crystal & symmetry & theory & ΔE$_{mix}$ vs. C2/m K$_2$BaSnO$_4$ and C2/m Na$_2$BaSnO$_4$ [meV atom⁻¹] \\
\hline
K3NaBa2Sn2O8 & P1 & GGA-PBEsol & 7.878 \\
triclinic Sn$_2$Ba$_2$Na$_3$KO$_8$ & P1, #1 & GGA-PBEsol & 10.60 \\